Computed values

* ScSb3S6 (space group P21/m), neutral Sb vacancy, site 2e at 0.57 0.25 0.16, Sb-rich: r²SCAN+rVV10 formation energy before relaxation 3.40 eV
* Na$_{6}$(PO$_{4}$)$_{2}$·H$_{2}$O(110) (space group C2/c), half a plane of O termination above half a plane of O and H, from the bulk band edges: DFT (r2SCAN) ionisation energy 6.49 eV